DFT results

initially bare Ag(111), after adsorbing 10.4 S per nm², 0.86 nm² cell | r2SCAN+rVV10 (remark: a rebuilt layer, which a real surface needn't reach; from a provisional projection) | mean S-Ag ICOHP (added S bonded to 6 Ag, with at least one of those over 0.6 Å above it) -1.10 eV | mean S-Ag bond order ICOBI (added S bonded to 6 Ag, with at least one of those over 0.6 Å above it) 0.18